Within LAK with a full core hole on r2SCAN geometries, a hydroxyl's O at interstitial H (charge +1) in reduced-density amorphous InGaZnO4 (ρ = 5.24 g cm⁻³) (remark: such values missed their lab check; a learned potential made the glass; some sites aren't minima in HSE06; some sites include a lasting rearrangement of the glass) is found to have an E_centroid (O K-edge XAS, 528–548 eV, 1 eV broadening, calibrated to expt. ZnO peak, avg. of the 3 sites bonded to 1 Ga + 1 Zn) of 539.33 eV, an E_centroid (O K-edge XAS, 528–548 eV, 1 eV broadening, calibrated to expt. ZnO peak, avg. of the 3 sites bonded to 2 In + 1 Zn) of 539.05 eV, an E_centroid (O K-edge XAS, 528–548 eV, 1 eV broadening, calibrated to expt. ZnO peak, avg. of the 3 sites bonded to 1 In + 1 Ga) of 539.55 eV, an E_centroid (O K-edge XAS, 528–548 eV, 1 eV broadening, calibrated to expt. ZnO peak, avg. of the 3 sites bonded to 1 In + 2 Zn) of 539.12 eV, a ΔE_onset at the O K absorption edge (same atom, with defect minus without), mean over 16 sites of 1.99 eV and a chemical shift of the O K absorption edge onset relative to the same atom with no defect (bottom of the range over 16 sites) of 1.26 eV.

The O atom (of those within 4 Å) whose 1s level changes most at an O vacancy (charge 0) in amorphous Ga2O3 (a-Ga2O3) was studied in r2SCAN with a full core hole (remark: such values missed their lab check; a learned potential made the glass; some sites include a lasting rearrangement of the glass), where its centroid of the O K-edge X-ray absorption spectrum between 528 and 548 eV, broadened by 1 eV, aligned to the experimental peak of ZnO and averaged over 17 sites equals 538.78 eV, its O K-edge absorption centroid (528–548 eV, 1 eV broadening, calibrated to the measured ZnO peak, minimum over 17 sites) equals 538.25 eV, its O K-edge absorption centroid (528–548 eV, 1 eV broadening, calibrated to the measured ZnO peak, maximum over 17 sites) equals 539.21 eV, its 1σ spread of the O K-edge absorption centroid over 17 sites equals 0.29 eV, its centre of gravity of the oxygen K-edge absorption spectrum over 528–548 eV, with 1 eV broadening and calibration to the measured peak of ZnO, averaged across the 12 sites with 3 Ga as bonded neighbours equals 538.80 eV and its centre of gravity of the oxygen K-edge absorption spectrum over 528–548 eV, with 1 eV broadening and calibration to the measured peak of ZnO, averaged across the 3 sites with 4 Ga as bonded neighbours equals 538.87 eV.

Within r2SCAN with a full core hole, a random O atom in amorphous In-Ga-Zn-O (In:Ga:Zn = 5:1:3) (without defects) (remark: such values missed their lab check; a learned potential made the glass) is found to have a centre of gravity of the oxygen K-edge absorption spectrum over 528–548 eV, with 1 eV broadening and calibration to the measured peak of ZnO, averaged across the 4 sites with 3 In as bonded neighbours of 538.27 eV and an E_centroid (O K-edge XAS, 528–548 eV, 1 eV broadening, calibrated to expt. ZnO peak, avg. of the 5 sites bonded to 3 In + 1 Zn) of 538.26 eV.

A hydroxyl's O at interstitial H (charge +1) in amorphous In-Ga-Zn-O (In:Ga:Zn = 4:2:3) was studied in r2SCAN with a full core hole (remark: such values missed their lab check; a learned potential made the glass; some sites aren't minima in HSE06; some sites include a lasting rearrangement of the glass), where its centroid of the O K-edge X-ray absorption spectrum between 528 and 548 eV, broadened by 1 eV, aligned to the experimental peak of ZnO and averaged over 16 sites equals 539.37 eV, its O K-edge absorption centroid (528–548 eV, 1 eV broadening, calibrated to the measured ZnO peak, minimum over 16 sites) equals 538.97 eV, its O K-edge absorption centroid (528–548 eV, 1 eV broadening, calibrated to the measured ZnO peak, maximum over 16 sites) equals 539.71 eV, its 1σ spread of the O K-edge absorption centroid over 16 sites equals 0.21 eV, its E_centroid (O K-edge XAS, 528–548 eV, 1 eV broadening, calibrated to expt. ZnO peak, avg. of the 3 sites bonded to 2 In + 1 Zn) equals 539.57 eV and its E_centroid (O K-edge XAS, 528–548 eV, 1 eV broadening, calibrated to expt. ZnO peak, avg. of the 6 sites bonded to 1 In + 2 Zn) equals 539.29 eV.

Within LAK with a full core hole on r2SCAN geometries, a hydroxyl's O at interstitial H (charge +1) in amorphous In-Ga-Zn oxide (In:Ga:Zn = 1:3:2) (remark: such values missed their lab check; a learned potential made the glass) is found to have an O K-edge absorption centroid (528–548 eV, 1 eV broadening, calibrated to the measured ZnO peak, maximum over 16 sites) of 539.91 eV, a 1σ spread of the O K-edge absorption centroid over 16 sites of 0.28 eV, a ΔE_onset at the O K absorption edge (same atom, with defect minus without), mean over 16 sites of 1.88 eV, a chemical shift of the O K absorption edge onset relative to the same atom with no defect (bottom of the range over 16 sites) of 1.25 eV, an O K-edge absorption onset shift relative to the same atom without the defect, maximum over 16 sites of 2.36 eV and a spread (1 s.d.) of the X-ray absorption onset shift at the oxygen K edge among 16 sites of 0.35 eV.

Within r2SCAN with half a core hole, the O atom (of those within 4 Å) whose 1s level changes most at an O vacancy (charge +2) in amorphous In-Ga-Zn-O (In:Ga:Zn = 2:1:1) (remark: such values missed their lab check; a learned potential made the glass; some sites aren't minima in HSE06; some sites include a lasting rearrangement of the glass) is found to have an O K-edge absorption centroid (528–548 eV, 1 eV broadening, calibrated to the measured ZnO peak, maximum over 16 sites) of 539.28 eV, a 1σ spread of the O K-edge absorption centroid over 16 sites of 0.36 eV, a ΔE_onset at the O K absorption edge (same atom, with defect minus without), mean over 16 sites of -0.20 eV, a chemical shift of the O K absorption edge onset relative to the same atom with no defect (bottom of the range over 16 sites) of -0.98 eV, an O K-edge absorption onset shift relative to the same atom without the defect, maximum over 16 sites of 0.32 eV and a spread (1 s.d.) of the X-ray absorption onset shift at the oxygen K edge among 16 sites of 0.39 eV.

Within LAK with a full core hole on r2SCAN geometries, the O atom (of those within 4 Å) whose 1s level changes most at an O vacancy (charge 0) in amorphous In-Ga-Zn oxide (In:Ga:Zn = 1:3:6) (remark: such values missed their lab check; a learned potential made the glass; some sites may ionize in a larger cell; some sites include a lasting rearrangement of the glass) is found to have a centroid of the O K-edge X-ray absorption spectrum between 528 and 548 eV, broadened by 1 eV, aligned to the experimental peak of ZnO and averaged over 17 sites of 538.56 eV, an O K-edge absorption centroid (528–548 eV, 1 eV broadening, calibrated to the measured ZnO peak, minimum over 17 sites) of 538.31 eV, an O K-edge absorption centroid (528–548 eV, 1 eV broadening, calibrated to the measured ZnO peak, maximum over 17 sites) of 539.03 eV, a 1σ spread of the O K-edge absorption centroid over 17 sites of 0.19 eV, an E_centroid (O K-edge XAS, 528–548 eV, 1 eV broadening, calibrated to expt. ZnO peak, avg. of the 3 sites bonded to 2 Ga + 1 Zn) of 538.63 eV and an E_centroid (O K-edge XAS, 528–548 eV, 1 eV broadening, calibrated to expt. ZnO peak, avg. of the 6 sites bonded to 1 Ga + 3 Zn) of 538.64 eV.